{"compound": "amorphous SiO2 after drying, with exposed, strained Si and a free OH coverage of 1.4 per nm²", "system": "reaction O-H* + HfCl4 → O-HfCl3* + HCl at a full inhibitor layer of (dimethylamino)trimethylsilane (bound by SiMe3(NMe2) → SiC3H9* + C2H6N*; 0.7 per nm²), surface cell area 1.45 nm²", "method": "ωB97M-V//r2SCAN+rVV10", "remark": "not checked against measurements; one patch of a glass that a learned potential made; the slab has a lower form", "apparent activation energy relative to the separated reactants [eV]": -0.29, "activation barrier from the adsorbed state [eV]": 0.77, "change in transition-state energy due to the inhibitor (inhibited − uninhibited, most favorable site on each) [eV]": -0.02, "reaction energy to the adsorbed products, relative to the separated reactants [eV]": -0.74, "ΔE, separated reactants → separated products [eV]": -0.50}
{"compound": "clean Cu(111)", "system": "reaction Ru(PhEt)(Et-chd) → Ru(PhEt)* + Et-chd* (Ru(PhEt)(Et-chd) = (1-ethyl-1,4-cyclohexadiene)(ethylbenzene)ruthenium) at a full inhibitor layer of pyridine (bound by pyridine → C5H4N* + ½ H2; 4.7 per nm²), less one molecule per cell,, in-plane cell area 1.48 nm², pressure of the gas 10 Pa", "method": "transition-state theory on rev-vdW-DF2//r2SCAN+rVV10", "remark": "not checked against measurements; a higher saddle may lie on the way; a spectator ligand has slipped on or left its metal; from a constrained structure, not a true saddle; the inhibitors move aside, over an unknown barrier; with estimated vibrations", "log k (base 10, k in s⁻¹) for the surface reaction from the adsorbed state at 250 °C": -18.0}
{"compound": "a-HfO2 with a surface OH coverage of 6.7 per nm²", "system": "ZrCl4 adsorbed on a full inhibitor layer of (dimethylamino)trimethylsilane (bound by SiMe3(NMe2) + H* → SiC3H9* + C2H7N; 2.5 per nm²), less one molecule per cell,, in-plane cell area 1.19 nm², pressure of the gas 10 Pa", "method": "transition-state theory on r2SCAN+rVV10", "remark": "not checked against measurements; one patch of a glass that a learned potential made; with estimated vibrations", "lg θ_eq for molecular adsorption at 250 °C, with no reactions considered": 0.0}
{"compound": "pristine TiN(100)", "system": "reaction [C6H13BO2]* + Ru(tmm)(CO)3 → [C6H13BO2]Ru(tmm)(CO)2* + CO (Ru(tmm)(CO)3 = tricarbonyl(trimethylenemethane)ruthenium) at a full inhibitor layer of pinacolborane (bound by HBpin → HBpin*; 2.2 per nm²), less one molecule per cell,, surface cell area 1.78 nm²", "method": "rev-vdW-DF2//r2SCAN+rVV10", "remark": "not checked against measurements; from a constrained structure, not a true saddle; its electronic state is in doubt", "apparent activation energy relative to the separated reactants [eV]": 1.72, "activation barrier from the adsorbed state [eV]": 2.71}
{"compound": "a-Al2O3 with a surface OH coverage of 7.2 per nm²", "system": "reaction [C2H5S2]* + MoCl5 → Cl* + [C2H5S2]MoCl4 at a full inhibitor layer of 1,2-ethanedithiol (bound by ethanedithiol + OH* → C2H5S2* + H2O; 2.7 per nm²), surface cell area 1.11 nm²", "method": "optB88-vdW//r2SCAN+rVV10", "remark": "not checked against measurements; one patch of a glass that a learned potential made; the slab has a lower form", "reaction energy to the adsorbed products, relative to the separated reactants [eV]": -1.83}
{"compound": "clean W(110)", "system": "reaction [C2H6N]* + WF6 → F* + [C2H6N]WF5 at a full inhibitor layer of bis(dimethylamino)dimethylsilane (bound by SiMe2(NMe2)2 → SiC4H12N* + C2H6N*; 1.3 per nm²), in-plane cell area 1.48 nm², pressure of the gas 10 Pa", "method": "transition-state theory on rev-vdW-DF2//r2SCAN+rVV10", "remark": "not checked against measurements; other bonds change too; with estimated vibrations", "−k_B d ln k_des/d(1/T) of the gaseous product at 400 °C [eV]": 0.89, "log10 k_des (k_des in s⁻¹) for the gaseous product at 400 °C": 12.9}
{"compound": "clean Mo(110)", "system": "reaction [C6H6N]* + MoF6 → F* + [C6H6N]MoF5* at a full inhibitor layer of aniline (bound by aniline → C6H6N* + ½ H2; 2.6 per nm²), in-plane cell area 1.54 nm², pressure of the gas 10 Pa", "method": "transition-state theory on optB88-vdW//r2SCAN+rVV10", "remark": "not checked against measurements; each molecule is taken to wait as the bound ion; the adsorbed precursor is ionized, so this holds only at about one per cell; the product can fall back, so it assumes a further step that takes 1 s; with estimated vibrations", "log10 of the net rate per site in s⁻¹ at 250 °C, ignoring competing reactions": -4.7, "log10 of the net rate per site in s⁻¹ at 400 °C, ignoring competing reactions": -3.9, "log10 of the net rate per site in s⁻¹ at 550 °C, ignoring competing reactions": -3.7}
{"compound": "clean Ru(0001)", "system": "reaction C8H20NSi* → CH2* + C7H18NSi* at a full inhibitor layer of (tert-butyl)(dimethylamino)dimethylsilane (bound by SiMe2(tBu)(NMe2) → SiC8H20N* + ½ H2; 1.9 per nm²), surface cell area 1.57 nm²", "method": "transition-state theory on rev-vdW-DF2//r2SCAN+rVV10", "remark": "r2SCAN+rVV10 missed its lab check on layers' densities and losses; other bonds change too; with estimated vibrations", "forward Arrhenius activation energy at 250 °C [eV]": 0.49, "log10(k_f/s⁻¹) at 250 °C": 8.3, "log10 of the forward rate per site in s⁻¹ at 250 °C, ignoring the reverse reaction": 8.3}